{"compound": "ZrTi2Se6", "space_group": "R-3", "system": "+3% biaxial strain in the (0001) plane", "method": "HSE06+D3(BJ)", "remark": "doubtful: the gap is so narrow that the bands may be crossed or inverted", "calculated smallest direct gap [eV]": 0.617}
{"compound": "ZnHgTe2", "space_group": "#115", "system": "-3% biaxial strain in the (001) plane", "method": "DFT-PBEsol", "E(ε) − E(0) [meV atom⁻¹]": 9.561, "average of the two in-plane principal stresses (tension taken as positive) [GPa]": -1.657}
{"compound": "chalcopyrite MgSiAs2", "space_group": "#122", "system": "+3.6% shear strain between [001] and [100]", "method": "SevenNet-l3i5+D3(BJ) (machine-learned potential)", "E(ε) − E(0) [meV atom⁻¹]": 2.765, "shear stress component [GPa]": 1.059}
{"compound": "PbSn2Si", "space_group": "#122", "system": "-1% uniaxial strain along [110]", "method": "DFT-PBEsol", "minimum optical phonon frequency ω_min at the Γ point (imaginary modes negative) [cm^-1]": 28.43}
{"compound": "RbCsTeF6", "space_group": "#143", "method": "DFT-r2SCAN", "remark": "doubtful: two programs disagree under PBEsol", "effective mass of electrons [m_e]": 3.14}
{"compound": "SrPtGa2", "space_group": "R-3m", "method": "DFT-PBEsol", "volume per atom [Å³ per atom]": 21.7}
{"compound": "Cu2NiFe", "space_group": "#119", "method": "EAM (force field)", "second-order elastic constant C44 [GPa]": 90.99, "Poisson's ratio (Voigt–Reuss–Hill average)": 0.328, "longitudinal wave velocity of the polycrystalline aggregate [km s⁻¹]": 4.837, "S-wave velocity of the polycrystalline material [km s⁻¹]": 2.449, "Θ_D (elastic) [K]": 360.3}
{"compound": "stannite SnCdAg2Se4", "system": "+4.5% biaxial strain in the (110) plane, other dimensions held", "method": "DFT-PBEsol", "remark": "without LO-TO splitting", "highest optical phonon frequency at Γ [cm^-1]": 199}